The reaction [C6H6N]* + W(CO)6 → [C6H6N]W(CO)5* + CO at a full inhibitor layer of aniline (bound by aniline → C6H6N* + ½ H2; 4.5 per nm²) on clean TiN(100) surface (A = 1.78 nm² per cell) was studied in r²SCAN+rVV10 (remark: not checked against measurements; from a constrained structure, not a true saddle), where its ΔE‡ relative to the separated reactants equals 5.08 eV.
AlCl3 adsorbed on a full inhibitor layer of aniline (bound by aniline → C6H6N* + ½ H2; 5.4 per nm²), less one molecule per cell, on bare Cu(111) (1.48 nm² cell) was studied in optB88-vdW//r²SCAN+rVV10 (remark: not checked against measurements; it binds more strongly between the inhibitors), where its E_ads of the molecule (negative = bound) equals -1.02 eV.
Within transition-state theory on r²SCAN+rVV10, the reaction OH* + OctSH → C8H17S* + H2O (OctSH = 1-octanethiol) on a-HfO2 slab with 6.7 surface OH per nm² (at a gas pressure of 10 Pa, in a 2.39 nm² simulation cell) (remark: this method missed its lab check on sticking probabilities; a lower path may exist; one patch of a glass that a learned potential made) is found to have an activation energy of the reaction from the adsorbed state, from the local Arrhenius slope at 250 °C of 0.48 eV, a log10 of the prefactor of the reaction from the adsorbed state in s⁻¹ at 250 °C of 12.2, a log10 of the rate constant from the adsorbed state in s⁻¹ at 250 °C of 7.6, a base-10 logarithm of the reverse rate coefficient in s⁻¹ at 250 °C of 11.7 and a log10 of the reaction probability at 250 °C of -1.6.
The reaction Cu(dmap)2 → Cu(dmap)* + dmap* (Cu(dmap)2 = bis(1-dimethylamino-2-propoxo)copper) on bare Ru(0001) (1.57 nm² cell) was studied in optB88-vdW//r²SCAN+rVV10 (remark: not checked against measurements), where its reaction energy to the adsorbed products relative to the separated reactants (annealed surface) equals -4.42 eV.
Within r²SCAN+rVV10, MoCl5 adsorbed on a full inhibitor layer of imidazole (bound by imidazole → C3H3N2* + ½ H2; 6.1 per nm²) on bare tungsten(110) (A = 1.48 nm² per cell) (remark: not checked against measurements; the adsorbed precursor is ionized, so this holds only at about one per cell) is found to have an E_ads of the molecule (negative = bound) of -3.33 eV.
H2O adsorbed on a full inhibitor layer of 3-hexyne (bound by hexyne + H* → C6H11*; 2.7 per nm²) on amorphous MoO3 slab with a surface OH density of 4.1 per nm², modeling the native oxide on molybdenum (at a gas pressure of 10 Pa, in a 1.46 nm² simulation cell) was studied in transition-state theory on rev-vdW-DF2//r²SCAN+rVV10 (remark: r2SCAN+rVV10 missed its lab check on layers' densities and losses; one patch of a glass that a learned potential made), where its log10 θ_mol,eq (fractional, non-reactive) at 250 °C equals -5.1.
(1,3-cyclohexadiene)(methylcyclopentadienyl)iridium adsorbed on methylated amorphous SiO2 (a model of SiOCH), with 2.8 Si-CH3 and 1.4 OH per nm² (1.45 nm² cell) was studied in r²SCAN+rVV10 (remark: one patch of a glass that a learned potential made; the slab may have a lower form), where its d(Ir_ads–H_surf), shortest equals 2.61 angstrom, its largest relative Ir–C bond length change (elongation) in the adsorbed molecule equals 3 % and its Bader net charge of the adsorbate equals 0.05 e.
Within transition-state theory on optB88-vdW//r²SCAN+rVV10, bis(ethylbenzene)molybdenum adsorbed on adsorbate-free amorphous Al2O3 (A = 1.11 nm² per cell) (remark: not checked against measurements; crowded by its periodic images; includes a rearrangement of the surface; one patch of a glass that a learned potential made) is found to have an Arrhenius desorption activation energy of the intact molecule at 250 °C of 1.85 eV, a lg(k_des/s⁻¹), molecular desorption, T = 150 °C of -3.0, a lg(k_des/s⁻¹), molecular desorption, T = 250 °C of 1.3, a lg(k_des/s⁻¹), molecular desorption, T = 350 °C of 4.1 and a lg(k_des/s⁻¹), molecular desorption, T = 450 °C of 6.2.
Within transition-state theory on rev-vdW-DF2//r²SCAN+rVV10, MoCl5 adsorbed on a full inhibitor layer of butanethiol (bound by BuSH → C4H9S* + ½ H2; 7.0 per nm²) on bare rhodium(111) (at a gas pressure of 10 Pa, in a 0.99 nm² simulation cell) (remark: not checked against measurements; its electronic state is in doubt; r2SCAN+rVV10's magnetism here may be an artefact; the adsorbed precursor is ionized, so this holds only at about one per cell; with estimated vibrations) is found to have a log10 θ_mol,eq (fractional, non-reactive) at 400 °C of -7.1.
The reaction O-H* + MoCl5 → O-MoCl4* + HCl on OH-terminated wurtzite ZnO(0001) with a bridging hydroxyl density of 5.6 nm⁻² (A = 1.08 nm² per cell) was studied in r²SCAN+rVV10 (remark: the polar slab has an unscreened field), where its bond distance of the new Mo-O bond in the final state equals 1.68 angstrom.
Tricarbonyl(trimethylenemethane)ruthenium adsorbed on a full inhibitor layer of butylphosphonic acid (bound by BuPO3H2 → PC4H10O3* + H*; 2.8 per nm²) on wurtzite CoO(0001) with 5.7 bridging OH per nm² (a model of cobalt's native oxide) (1.40 nm² cell) was studied in transition-state theory on optB88-vdW//r²SCAN+rVV10 (remark: not checked against measurements; this method nearly closes the oxide's gap; with estimated vibrations), where its Arrhenius desorption activation energy of the intact molecule at 250 °C equals 0.74 eV, its lg(k_des/s⁻¹), molecular desorption, T = 150 °C equals 8.7, its lg(k_des/s⁻¹), molecular desorption, T = 250 °C equals 10.4 and its lg(k_des/s⁻¹), molecular desorption, T = 350 °C equals 11.5.
Bis(ethylcyclopentadienyl)ruthenium adsorbed on a full inhibitor layer of phenol (bound by phenol → C6H5O* + H*; 1.7 per nm²) on amorphous Si3N4 with surface densities of 4.3 NH2 and 4.3 NH per nm² (at a gas pressure of 10 Pa, in a 1.16 nm² simulation cell) was studied in transition-state theory on HSE06-D3(BJ)//r²SCAN+rVV10 (remark: not checked against measurements; one patch of a glass that a learned potential made; the slab has a lower form; with estimated vibrations), where its log10 θ_mol,eq (fractional, non-reactive) at 250 °C equals -3.6.